Calculations on a sheet of CuC2N2Te2 with r2SCAN+SOC (remark: doubtful) yield a work function Φ of 4.1 eV.
Calculations on a sheet of WHfSe4 with PBEsol yield a work function Φ of 5.6 eV.
Calculations on a sheet of Ga2ScSb3Te9 with LDA (remark: doubtful) yield a work function Φ of 5.3 eV.
Calculations on a sheet of WNbTe3S with rev-vdW-DF2 yield a work function Φ of 5.1 eV.
Calculations on a sheet of SnMoSe4 (same cell size and shape as VSnSe4) with WC yield a work function Φ of 5.1 eV.
With revPBE, we obtain for a sheet of WNbS2Se2 (+0.8% equibiaxial in-plane strain) (remark: doubtful) a work function Φ of 5.4 eV.
With r2SCAN, we obtain for a sheet of ReSTe (remark: doubtful) a work function Φ of 3.9 eV.
With PBE, we obtain for a sheet of SnTiSe4 (+1.2% equibiaxial in-plane strain) a work function Φ of 5.9 eV.